Calculated properties

PBEsol ΔSCF on r²SCAN+rVV10 geometries predicts that a surface Si atom (bonded to 3 Si, and to Si of the adsorbate; 1.9 Å below the adsorbate-free surface's top heavy atom) beside reacted SiH2 (turned into ClH2Si (with Cl from the slab, on Si)) on Si(100)-(2×1):Cl with Cl–Si–Si–Cl dimers (adsorbed at an areal density of 0.85/nm²) (remark: its lab check passed, but had no case like this; other products may be lower) has a core-level Si 2p3/2 binding energy (from the vacuum level of the adsorbate-free surface, calibrated to one measured line) of 105.03 eV and a core-level Si 2p3/2 binding-energy shift (relative to the substrate's own line) of 0.02 eV.